With SevenNet-0+D3(BJ) (machine-learned potential), we obtain for In2GaAlS6 (P-6m2) an atomic volume of 21 A^3/atom.
Calculations on orthorhombic SnHf$_2$GeO$_8$ (No. 71) (-0.8% biaxial strain in the (001) plane) with PBE yield an atomic volume of 12 A^3/atom.
With PBEsol, we obtain for monoclinic Mg$_2$GeSiO$_6$ (No. 9) (-2.4% biaxial strain in the (010) plane) an atomic volume of 10 A^3/atom.
With bond-order (force field), we obtain for Cd6Se5Te (Cm) (+0.8% biaxial strain in the (100) plane) an atomic volume of 29 A^3/atom.
With rSCAN, we obtain for tetragonal ordered AlP$_{0.6}$As$_{0.4}$ (No. 119) (-2.25% biaxial strain in the (110) plane) an atomic volume of 21 A^3/atom.
With PBEsol, we obtain for Ti5TaAl2C4 (P3m1) an atomic volume of 13 A^3/atom.
Calculations on Ge3Si (P3m1) with rVV10 yield an atomic volume of 23 A^3/atom.
With GFN1-xTB (tight binding), we obtain for tetragonal NiCoSi$_4$ (No. 123) (-1% biaxial strain in the (001) plane) an atomic volume of 14 A^3/atom.